{"compound": "HfZrC", "space_group": "Pmn21", "system": "W substituting for Hf, 1 in 8", "method": "DFT (r2SCAN)", "density of states within about 0.4 eV of the Fermi level [states/eV per atom]": 0.523}
{"compound": "(110)-oriented B3 AlP surface", "system": "7.7 Å thick film", "method": "hybrid DFT (HSE06)", "ionization potential [eV]": 6.28}